## Ba₂RuO₅(OH) (space group #8)
HSE06 results
largest absolute integrated magnetization in any Ru atomic sphere: 0.45 Bohr magnetons
largest absolute integrated magnetization in any O atomic sphere: 0.14 Bohr magnetons

## Bi3InSe6 (space group Cmc21)
r²SCAN+rVV10 shifted to the HSE06 gap results
n(0): 3.76
high-frequency dielectric constant: 14.1
n at 589 nm: 5.10
birefringence in the long-wavelength limit: 0.199
optical anisotropy Δn (589 nm): 0.639
absorption threshold for vertical transitions at α = 1 μm⁻¹: 1.64 eV

## Co5PtSe12 (space group C2/m)
r²SCAN+rVV10 results
Co 3d PDOS per atom integrated over occupied states: 7.7
centroid of the occupied Co 3d PDOS (EF = 0): -1.67 eV
Pt 5d PDOS per atom integrated over occupied states: 8.4
centroid of the occupied Pt 5d PDOS (EF = 0): -4.07 eV
Se 4p PDOS per atom integrated over occupied states: 4.3
centroid of the occupied Se 4p PDOS (EF = 0): -3.38 eV

## C₁₂H₁₁N₅O₆S (space group #2)
r²SCAN+rVV10 results
principal component of the electric field gradient at the sulfur site: 4.85 ×10²¹ V/m²
electric field gradient asymmetry η at the sulfur nucleus: 0.46
unsigned quadrupole coupling constant (QCC) of S: 8.14 MHz
highest-frequency S NQR line: 4.21 MHz

## BaTeF6 (space group Fdd2)
r2SCAN results
principal component of the electric field gradient at the barium site: -11.5 ×10²¹ V/m²
electric field gradient asymmetry η at the barium nucleus: 0.44
unsigned quadrupole coupling constant (QCC) of Ba: 65.5 MHz
highest-frequency Ba NQR line: 33.8 MHz
principal component of the electric field gradient at the tellurium site: -39.1 ×10²¹ V/m²
electric field gradient asymmetry η at the tellurium nucleus: 0.06

## C₄H₁₄Ga₂N₂Se₅ (space group #15)
r²SCAN+rVV10 results
calculated density: 2.97 g/cm³

## Sr-Sn-Bi compound Sr₄Sn₂Bi₅ (space group #10)
r²SCAN+rVV10 results
product of resistivity and electron mean free path along the least favourable axis: 25.6 ×10⁻¹⁶ Ω m²

## Ti-W-Re compound TiWRe (space group #63)
r2SCAN results
Im ε_inter at ħω = 0.5 eV: 28
Im ε_inter at ħω = 0.75 eV: 21
Im ε_inter at ħω = 1 eV: 24
Im ε_inter at ħω = 1.25 eV: 26
Im ε_inter at ħω = 1.5 eV: 27
Im ε_inter at ħω = 2 eV: 31

## H2S (space group Pbcm)
r²SCAN+rVV10 results
incompressibility: 8 GPa

## thallium gold sulfide (TlAuS₂) (space group #127)
r²SCAN+rVV10 results
lightness (L*): 67
a*: 1
b* (CIELAB color): 3
CIELAB chroma: 3

## Ta-Rh-Pt compound TaRh₄Pt₂ (space group #1)
r2SCAN results
Ta 5d PDOS per atom integrated over occupied states: 3.7
centroid of the occupied Ta 5d PDOS (EF = 0): -3.54 eV
Rh 4d PDOS per atom integrated over occupied states: 8.2
centroid of the occupied Rh 4d PDOS (EF = 0): -2.85 eV
Pt 5d PDOS per atom integrated over occupied states: 8.8
centroid of the occupied Pt 5d PDOS (EF = 0): -3.98 eV

## ζ-Fe2N-type W₂C
r2SCAN results
single-crystal elastic constant C11: 550 GPa
single-crystal elastic constant C12: 266 GPa
single-crystal elastic constant C13: 287 GPa
single-crystal elastic constant C22: 567 GPa
single-crystal elastic constant C23: 195 GPa
single-crystal elastic constant C33: 570 GPa